Simulation summary

GW (G0W0@PBE) gives lithium metasilicate (Li$_2$SiO$_3$) (space group Cmc2$_1$) a calculated VBM–CBM gap of 8.14 eV.